Calculations on Ga₇P₂As₃Sb₂ (Cm, #8) with r2SCAN+rVV10 yield a formation energy per atom of -0.35 eV/atom.